DFT results

Crystal & Symmetry & Case & Theory & Remark & Result \\
\hline
SnZrCl$_6$ & R$\bar{3}$ & Al$_{Sn}$, 1 of 4 replaced & r2SCAN meta-GGA & - & M$_{tot}$ per cell 1 μ_B; highest spin moment of any atom 0.163 μ_B \\
rhombohedral Al4C3 & R-3m & Ag substituting for Al (site 1 of 2), 1 in 16 & LAK & doubtful: the moment doesn't fit the electron count, so bands are partly filled on this k-mesh & M$_{tot}$ per cell 0.636 μ_B; highest spin moment of any atom 0.121 μ_B \\
KNaMg$_2$Bi$_2$ & P4mm & Ge$_{Bi}$ (site 1 of 2), 1 of 8 replaced & DSH & doubtful & M$_{tot}$ per cell 1 μ_B \\
cuprous chromite (CuCrO$_2$) & C2/m & H$_{i}^{0}$, supercell of 32 atoms & r2SCAN meta-GGA & - & M$_{tot}$ per cell 1 μ_B; highest spin moment of any atom 2.821 μ_B \\
4M-yttrium fluoroselenide & - & P$_{Se}$ (site 4 of 4), 1 of 16 replaced & r2SCAN meta-GGA & - & M$_{tot}$ per cell 1 μ_B; highest spin moment of any atom 0.565 μ_B \\
Sr$_3$VSi$_2$O$_8$ & P$\bar{3}$m1 & Va$_{Sr}^{0}$ (6-fold site), supercell of 42 atoms & r2SCAN meta-GGA & - & M$_{tot}$ per cell 7 μ_B; highest spin moment of any atom 2.333 μ_B \\
LiFePO4 & Cmcm & neutral Fe vacancy, 28-atom cell & DFT (PBEsol) & - & M$_{tot}$ per cell 14 μ_B; highest spin moment of any atom 3.844 μ_B \\
RaPdO2 & Cmcm & N substituting for O, 1 in 16 & r²SCAN+D3(BJ) & - & M$_{tot}$ per cell 1 μ_B; highest spin moment of any atom 0.555 μ_B \\